First-principles data

1. wurtzite aluminum nitride (space group P6_3mc), gallium at the aluminum position adjacent to oxygen at the nitrogen position (GaAl–ON), charge 0, spin 1/2, about Cs symmetry, nucleus: N with 3 Al at 1.87 to 1.89 Å and 1 Ga at 1.96 Å, 1.96 Å from the atom with the most spin, mean of 2 alike: PBEsol on HSE06 geometries (remark: this charge is never the stable one) isotropic ¹⁴N hfcc 24.6 MHz, nitrogen-14 anisotropic hyperfine parameter (A∥ − a)/2 2.30 MHz, ¹⁴N quadrupole coupling constant e²qQ/h 1.14 MHz, net unpaired spin inside the atomic Voronoi polyhedron 0.055 electrons